modified-fluorite RuO2 | LAK | spin moment of ruthenium 0.96 Bohr magnetons